* tetragonal BaTiO3 in #99, manganese-on-titanium substitution (MnTi): DD-RSH-CAM (remark: the perfect host is probably unstable at 0 K; less sure for a partly filled d or f shell; this method missed its lab check) (−/2−) double acceptor level above the valence band 1.94 eV, (−/2−) double acceptor level below the conduction band 2.38 eV, (2−/3−) triple acceptor level above the valence band 3.65 eV, (2−/3−) triple acceptor level below the conduction band 0.66 eV
* rhombohedral perovskite LaAlO3, rhodium-on-lanthanum substitution (RhLa): DD-RSH-CAM (remark: less sure for a partly filled d or f shell; r2SCAN misplaces the host's 4f levels; the host's gap may be too wide) (3+/2+) triple donor level above the valence band 1.06 eV, (3+/2+) triple donor level below the conduction band 5.36 eV, (2+/0) transition level above the valence band 1.38 eV, (2+/0) transition level below the conduction band 5.04 eV, (0/−) acceptor level above the valence band 3.16 eV, (0/−) acceptor level below the conduction band 3.26 eV
* β-Ga2O3 in #12, complex of hydrogen in an interstitial position and a zinc-on-gallium substitution (H_i–Zn_Ga), Ga site surrounded by 4 O atoms averaging 1.84 Å away, m_tot(q = +1) = 1 μB, m_tot(q = 0) = 0 μB: HISS (remark: this method missed its lab check) (+/0) donor level above the valence band 1.21 eV, (+/0) donor level below the conduction band 4.18 eV
* cristobalite-like GeSe2 in #122, strontium-on-germanium substitution (SrGe): DD-RSH-CAM (2+/0) transition level above the valence band 0.67 eV, (2+/0) transition level below the conduction band 2.18 eV, (0/2−) transition level above the valence band 1.63 eV, (0/2−) transition level below the conduction band 1.22 eV